Crystal & Space group & System & expt. & Method & Remark & Work function [eV] \\
\hline
niobium disulphide (NbS2) & - & neutral V_Nb center in a sheet, 36-atom host supercell & - & r2SCAN & - & 6.24 \\
Cs2NF & - & (100) slab, thickness: approx. 7 Å, indexing: ordered cell, substitution: K for outermost Cs & - & PW91 & - & 1.46 \\
WSTe & Pm, no. 6 & ultrathin sheet, 1 ML & - & vdW-DF-cx & - & 4.49 \\
vanadium niobium oxide VNbO4 & I41md, no. 109 & (110) surface, 9.4 Å thin film & - & PBEsol & - & 5.28 \\
NaScHgCd & P4mm & (110) surface, 9.8 Å film & - & PBEsol & - & 3.45 \\
manganese nickel telluride MnNiTe2 & R-3m, no. 166 & (11-20) surface, 7.6 Å thin film & - & AM05 & doubtful & 4.26 \\
Cu & Fm-3m & (111) surface, 8.4 Å film & work function 4.76 eV ((111) face, photoelectric) & PW91 & - & 4.79 \\
ZrTi2C3 & P-3m1 & (10-10) surface, 5.5 Å film & - & PBE & - & 4.13 \\